Calculations on monoclinic ScVMoO7 in #14 with r2SCAN+rVV10 yield an E_form of -2.71 eV/atom.